DFT results

Zn6Al10B (P-3m1); DFT-r2SCAN; volume: 14.8 Å³ per atom